Simulation summary

1. Ac9Sb4As2N3 in No. 62: r²SCAN+rVV10 ΔH_f -1.50 eV atom⁻¹
2. AlB11C3N10 in Aem2: DFT-r2SCAN ΔH_f -1.02 eV atom⁻¹
3. Sr2AuAs in I41/amd, no spin: DFT-r2SCAN ΔH_f -1.06 eV atom⁻¹
4. NaBa2La5Zn16Al8 in Pmmm: r²SCAN+rVV10 ΔH_f -0.36 eV atom⁻¹
5. CoNiBeSi in No. 216: DFT-r2SCAN ΔH_f -0.50 eV atom⁻¹
6. Ni12Ga4C3 in No. 229: DFT-r2SCAN ΔH_f -0.12 eV atom⁻¹
7. KNiZnGa4 in No. 123: DFT-r2SCAN ΔH_f -0.07 eV atom⁻¹
8. TiO2 in Pbca: DFT-r2SCAN ΔH_f -3.25 eV atom⁻¹ [observed: TiO2 (tetragonal): formation enthalpy -945.4 kJ/mol, or -3.266 eV/atom (298 K)]